crystal, space group, system, theory, result
Y2ScCu, P4mm, -, r2SCAN+SOC, DOS near EF (about ±0.2 eV) 1.336 states/eV per atom; average vF 2.353 10⁵ m/s
ordered TaW0.5Mo0.5, Fm-3m, -, HSE06, DOS near EF (about ±0.2 eV) 0.660 states/eV per atom; average vF 7.246 10⁵ m/s
Ni3In2Se2, R-3m, -, r2SCAN+SOC, DOS near EF (about ±0.2 eV) 0.501 states/eV per atom
LaRhBiO6, P312, -, r²SCAN, DOS near EF (about ±0.2 eV) 0.384 states/eV per atom; spin polarization near the Fermi level -97.53 %; largest on-site spin moment 0.567 μB
AlPt2Mg, P4/mmm, -, LDA, DOS near EF (about ±0.2 eV) 0.234 states/eV per atom
RhLaGe, P-6m2, keeping the LaNiGe lattice, optPBE-vdW, DOS near EF (about ±0.2 eV) 0.930 states/eV per atom; average vF 3.432 10⁵ m/s
Tl3Pd2, P-3m1, under biaxial strain of -1.6% in the (10-10) plane, HSE06, DOS near EF (about ±0.2 eV) 0.236 states/eV per atom; strain energy 3.369 meV per atom; mean in-plane stress σ∥ (positive = tensile) -1.585 GPa
TaHf3CN3, P4/mmm, -, HSE06, DOS near EF (about ±0.2 eV) 0.281 states/eV per atom